## ZrCoCu (Cmcm, #63)
DFT-r2SCAN results
magnetic moment: 0.00 Bohr magnetons per atom

## Cu2GaAlTe4 (I-4, #82)
DFT-r2SCAN results
magnetic moment: 0.00 Bohr magnetons per atom

## EuGd2BeO5 (Pnma, #62)
DFT-r2SCAN results
remark: the magnetic order is undecided
magnetic moment: 0.79 Bohr magnetons per atom

## NdFeO3 (Pnma, #62)
DFT-r2SCAN results
remark: 4f moments left out
magnetic moment: 0.00 Bohr magnetons per atom

## β′-AgZn
DFT-r2SCAN results
magnetic moment: 0.00 Bohr magnetons per atom

## Ta3Cd2N (P4_132, #213)
DFT-r2SCAN results
magnetic moment: 0.00 Bohr magnetons per atom

## LiAg7Mg16Ga8Te32 (I-42m, #121)
HSEsol results
magnetic moment: 0.00 Bohr magnetons per atom

## Ag4Ga3Al(SO4)8 (C2/m, #12)
r²SCANh results
magnetic moment: 0.00 Bohr magnetons per atom

## Ba8In6O17 (C2/m, #12)
DFT-r2SCAN results
magnetic moment: 0.00 Bohr magnetons per atom

## Pd4Ge (P-1)
revTPSS results
magnetic moment: 0.00 Bohr magnetons per atom

## Ti2As (I4/mmm, #139)
DFT-r2SCAN results
magnetic moment: 0.00 Bohr magnetons per atom

## GdSi2 (P6/mmm, #191)
DFT-r2SCAN results
magnetic moment: 0.00 Bohr magnetons per atom

## LaY4Ag5 (P4/mmm, #123)
DFT-r2SCAN results
magnetic moment: 0.00 Bohr magnetons per atom

## Ca8ZrTi15O40 (Cm)
r²SCANh results
magnetic moment: 0.00 Bohr magnetons per atom

## LuPt2Cu3 (P6/mmm, #191)
r²SCAN+rVV10 results
magnetic moment: 0.00 Bohr magnetons per atom

## NdMg12 (I4/mmm, #139)
DFT-r2SCAN results
remark: 4f moments left out
magnetic moment: 0.00 Bohr magnetons per atom

## TaRuB (Pmma, #51)
r²SCAN+rVV10 results
magnetic moment: 0.00 Bohr magnetons per atom

## SiAs4Te7 (P-3m1)
r²SCAN+D4 results
magnetic moment: 0.00 Bohr magnetons per atom

## weberite-type La3TaO7
DFT-HSE06 results
magnetic moment: 0.00 Bohr magnetons per atom

## Li2SiF6 (Fm-3m, #225)
PBE0 results
magnetic moment: 0.00 Bohr magnetons per atom

## Y2O2(CN2) (P-3m1)
DFT-HSE06 results
magnetic moment: 0.00 Bohr magnetons per atom

## Ti3C2Sb (P6_3/mmc, #194)
DFT-r2SCAN results
magnetic moment: 0.00 Bohr magnetons per atom

## Ba8CoNb6O24 (P-3m1)
DFT-r2SCAN results
remark: the magnetic order is undecided
magnetic moment: 0.08 Bohr magnetons per atom

## Hf3TaN2 (Cmcm, #63)
DFT-r2SCAN results
magnetic moment: 0.00 Bohr magnetons per atom

## Na2Ba2Mg15 (R-3m, #166)
r²SCAN+rVV10 results
magnetic moment: 0.00 Bohr magnetons per atom

## TbNi2In (Pmma, #51)
DFT-r2SCAN results
remark: 4f moments left out
magnetic moment: 0.00 Bohr magnetons per atom

## SrMg40Zn7N32 (Imm2, #44)
r²SCANh results
magnetic moment: 0.00 Bohr magnetons per atom

## TlAg15Ga16Se24S8 (P1, #1)
r²SCANh results
magnetic moment: 0.00 Bohr magnetons per atom

## SiO2 (C2/m)
r²SCAN+rVV10 results
magnetic moment: 0.00 Bohr magnetons per atom

## Ti3FeNi12 (P-6m2, #187)
DFT-r2SCAN results
magnetic moment: 0.34 Bohr magnetons per atom

## alpha-SrSiO3 (C2/c)
DFT-r2SCAN results
magnetic moment: 0.00 Bohr magnetons per atom

## SrAl2O4 (P6322)
r²SCAN+rVV10 results
magnetic moment: 0.00 Bohr magnetons per atom